K2OsO2Br2Cl2 in Fmmm; r²SCAN (remark: doubtful: the cell and its end members may not have kept one structure); excess enthalpy over a mechanical mixture of I4/mmm K2OsO2Cl4 and I4/mmm K2OsO2Br4 1.514 meV/atom
Al1 Ca1 Pd3 Zn1 in P2/m, No. 10; GGA-PBEsol; average volume per atom 17.2 Å^3/atom
Sr2HgO3 in I4/mmm; r²SCANh; calculated band-gap energy 1.28 eV
Mo1 Nb1 Si4 in C2/m, No. 12, at 3 GPa; r²SCAN; density of states within about 0.2 eV of the Fermi energy 0.262 states/eV per atom